Calculated properties

| Compound | Space group | Theory | Density ρ [g cm⁻³] | Energy relative to competing phases [meV per atom] | Crystal binding energy relative to isolated atoms [eV atom⁻¹] |
|---|---|---|---|---|---|
| FO<sub>6</sub>SbTa<sub>2</sub> | Imma, orthorhombic | r2SCAN meta-GGA | 7.03 | 166 | 6.20 |